Calculated properties

BeZn₃Se₄ [P-43m], (110) face | r2SCAN+rVV10 | electron affinity χ from a semilocal functional: 3.53 eV | ionization energy (IE) calculated with a semilocal XC functional: 6.02 eV
Li₂CaGeO₄ (lithium calcium germanate) [I-42m], (001) face | r2SCAN | electron affinity χ from a semilocal functional: 0.23 eV | ionization energy (IE) calculated with a semilocal XC functional: 5.35 eV
ZnCuAgSiTe₄ [I-4], (102) face | r2SCAN+rVV10 (remark: about 0.4 eV less on a face of like energy) | electron affinity χ from a semilocal functional: 4.23 eV | ionization energy (IE) calculated with a semilocal XC functional: 4.84 eV
Cs₃CO₃Cl [R-3c], (10-14) face | r2SCAN+rVV10 | electron affinity χ from a semilocal functional: 0.06 eV | ionization energy (IE) calculated with a semilocal XC functional: 4.01 eV
ZnYCsTe₃ [Cmcm], (010) face | r2SCAN+rVV10 | electron affinity χ from a semilocal functional: 1.08 eV | ionization energy (IE) calculated with a semilocal XC functional: 2.69 eV
thortveitite-type cadmium pyrovanadate, (110) face | r2SCAN | electron affinity χ from a semilocal functional: 4.49 eV | ionization energy (IE) calculated with a semilocal XC functional: 7.34 eV
Ca2HfO4 [Pbam], (111) surface | r2SCAN | electron affinity χ from a semilocal functional: 0.87 eV | ionization energy (IE) calculated with a semilocal XC functional: 5.25 eV
Y₂O₂Se (yttrium oxyselenide) [P-3m1], (01-11) face | r2SCAN+rVV10 | electron affinity χ from a semilocal functional: 2.60 eV | ionization energy (IE) calculated with a semilocal XC functional: 5.14 eV